formula, space group, case, theory, density of states within about 0.4 eV of the Fermi level [states/eV per atom]
molybdenum monophosphide, Amm2, "neutral P interstitial (P(i)), +2% biaxial strain in the (10-10) plane, 32-atom supercell", LDA, 0.460